First-principles data

Calculations on Y on Ni's site in amorphous Ni50Ta50 (mean over sites) with RPBE on r2SCAN geometries (remark: not checked against measurements; a learned potential made the glass; some hops differ from the host atom's; only 1 site gave a value; sites were chosen for an easy hop of the host's atom) yield a binding energy to a neighbouring Ni vacancy (positive if they attract) of 0.09 eV.

Calculations on Pd at an Ni site in a-Ni50Ta50 (unweighted average over sites) with PBEsol on r2SCAN geometries (remark: not checked against measurements; a learned potential made the glass; only 2 sites gave a value; sites were chosen for an easy hop of the host's atom) yield a binding energy to a neighbouring Ni vacancy (positive if they attract) of 0.18 eV and a barrier to hop into a neighbouring Ni vacancy of 1.51 eV.